Calculated properties

1. zinc-blende BP, antimony incorporated on the boron sublattice (Sb_B): r²SCAN distance between Sb and its nearest neighbor P in the +2 charge state 2.32 angstrom, off-centre displacement of the Sb atom at charge +2 0.05 angstrom, distance between Sb and its nearest neighbor P in the +1 charge state 2.34 angstrom, off-centre displacement of the Sb atom at charge +1 0.02 angstrom, distance between Sb and its nearest neighbor P in the 0 charge state 2.37 angstrom, off-centre displacement of the Sb atom at charge 0 0.27 angstrom